Calculated properties

compound, space group, case, method, remark, result
K2Sn(OH)6, R-3, electrons, HSE06 with spin–orbit coupling, -, (PF/τ)_max (300 K) 2.7 ×10¹⁰ W/(m K² s); (PF/τ)_max (600 K) 7.6 ×10¹⁰ W/(m K² s); (PF/τ)_max (900 K) 14 ×10¹⁰ W/(m K² s)
Ag3HfF7, "Cm, No. 8", electron carriers, r2SCAN with spin–orbit coupling, -, (PF/τ)_max (300 K) 3.4 ×10¹⁰ W/(m K² s); (PF/τ)_max (600 K) 9.4 ×10¹⁰ W/(m K² s); (PF/τ)_max (900 K) 17 ×10¹⁰ W/(m K² s)
Ba2YCu5S6, "C2/m, No. 12", p-type transport, HSE06 with spin–orbit coupling, -, (PF/τ)_max (300 K) 5.9 ×10¹⁰ W/(m K² s); (PF/τ)_max (600 K) 17 ×10¹⁰ W/(m K² s); (PF/τ)_max (900 K) 27 ×10¹⁰ W/(m K² s)
Mg6Ge2Si, "Immm, No. 71", electron carriers, r2SCAN with spin–orbit coupling, "The undoped crystal's own electrons and holes change the coefficient by 10 μV/K or more up to 10¹⁹ per cm³ at 600 K and up to 10¹⁹ at 900 K, and the second set's often at heavier doping and lower temperature too. Those values hang on the gap, and on giving electrons and holes the same relaxation time. r2SCAN usually makes a gap too narrow. HSE06 gives these bands a gap of 0.47 eV", maximum power factor divided by relaxation time at 300 K with a Seebeck coefficient magnitude of at least 100 μV/K 7.0 ×10¹⁰ W/(m K² s); maximum power factor divided by relaxation time at 600 K with a Seebeck coefficient magnitude of at least 100 μV/K 26 ×10¹⁰ W/(m K² s); maximum power factor divided by relaxation time at 900 K with a Seebeck coefficient magnitude of at least 100 μV/K 65 ×10¹⁰ W/(m K² s)
BaGa2O4, "Ama2, No. 40", p-type transport, HSE06 with spin–orbit coupling, -, (PF/τ)_max (300 K) 15 ×10¹⁰ W/(m K² s); (PF/τ)_max (600 K) 20 ×10¹⁰ W/(m K² s); (PF/τ)_max (900 K) 21 ×10¹⁰ W/(m K² s)
HgGa2Se2, "R-3m, No. 166", p-type transport, r2SCAN with spin–orbit coupling, -, maximum power factor divided by relaxation time at 900 K with a Seebeck coefficient magnitude of at least 100 μV/K 41 ×10¹⁰ W/(m K² s)
ordered MgTe0.8S0.2, "I-4m2, No. 119", p-type transport, r2SCAN with spin–orbit coupling, -, maximum power factor divided by relaxation time at 300 K with a Seebeck coefficient magnitude of at least 100 μV/K 6.1 ×10¹⁰ W/(m K² s)
ordered GeTe0.5Se0.5, "R3m, No. 160", p-type transport, r2SCAN with spin–orbit coupling, "The undoped crystal's own electrons and holes change the coefficient by 10 μV/K or more up to 10¹⁸ per cm³ at 300 K, up to 10¹⁹ at 600 K and up to 10²⁰ at 900 K, and the second set's often at heavier doping and lower temperature too. Those values, of which some even have their sign reversed, hang on the gap, and on giving electrons and holes the same relaxation time. r2SCAN usually makes a gap too narrow. HSE06 gives these bands a gap of 0.30 eV", maximum power factor divided by relaxation time at 600 K with a Seebeck coefficient magnitude of at least 100 μV/K 13 ×10¹⁰ W/(m K² s)